{"compound": "cubic PbZr3Ba4O12", "space_group": "#229", "method": "LDA", "cell volume per atom [Å³ per atom]": 14.6}
{"compound": "orthorhombic In2Ag9Au", "space_group": "#65", "system": "under +3.38% shear between [001] and [010]", "method": "LAK", "electronic DOS in a window of about ±0.4 eV centered on the Fermi energy [states/eV per atom]": 0.296, "ΔE vs. the undeformed cell [meV/atom]": 1.980, "shearing stress [GPa]": 0.935}
{"compound": "rock-salt ZrN", "space_group": "Fm-3m", "method": "LDA", "electronic DOS in a window of about ±0.2 eV centered on the Fermi energy [states/eV per atom]": 0.316, "mean Fermi speed [10⁵ m/s]": 10.60}
{"compound": "rhombohedral ordered In0.2Ga0.8P", "space_group": "#160", "method": "PET-OMat-S (machine-learned potential)", "min. optical phonon freq. at Γ (imag. as negative) [cm^-1]": 47.03}
{"compound": "orthorhombic WNbCN", "space_group": "#51", "system": "-4.5% isotropic strain within the (001) plane", "method": "TPSS", "cell volume per atom [Å³ per atom]": 10.0}
{"compound": "SiSn", "space_group": "R3m", "method": "PBEsol", "crystallographic density Dx [g/cm3]": 4.546, "average nearest-neighbor distance [Å]": 2.535, "unit cell dimension a [Å]": 4.214, "unit-cell parameter c [Å]": 41.84, "Sn-site bond length averaged over the 4 nearest neighbours [Å]": 2.669}
{"compound": "hexagonal ZnTe", "space_group": "#180", "method": "PBE0@PBE", "calculated E_gap [eV]": 1.94, "measured": "ZnTe (F-43m): band gap 2.26 eV (bulk)"}
{"compound": "C16 NiZr2", "space_group": "#140", "system": "-0.8% isotropic strain within the (001) plane", "method": "EAM (force field)", "ΔE vs. the undeformed cell [meV/atom]": 1.131, "mean biaxial stress (tension positive) [GPa]": -1.263}
{"compound": "orthorhombic ordered AlP0.75Sb0.25", "space_group": "#38", "method": "PBE", "remark": "without LO-TO splitting", "highest optical phonon frequency at Γ [cm^-1]": 418}
{"compound": "orthorhombic VFeCuO4", "space_group": "#20", "method": "r²SCAN", "highest spin magnetic moment among all atomic sites [μB]": 3.610}
{"compound": "Ta2Si", "space_group": "I4/mcm", "system": "+2% biaxial strain in the (100) plane", "method": "MACE-MPA-0 (machine-learned potential)", "remark": "without LO-TO splitting", "highest optical phonon frequency at Γ [cm^-1]": 361}
{"compound": "ZrNBr", "system": "sheet, -2% biaxial strain in its plane", "method": "SevenNet-l3i5+D3(BJ) (machine-learned potential)", "remark": "without LO-TO splitting", "highest optical phonon frequency at Γ [cm^-1]": 660}